DFT results

bare W(110), surface W atom (bonded to 10 W; level with the surface's top heavy atom; one of 16 alike) by r2SCAN+rVV10 => shortest bond length W-W 2.68 Å, longest bond length W-W 3.16 Å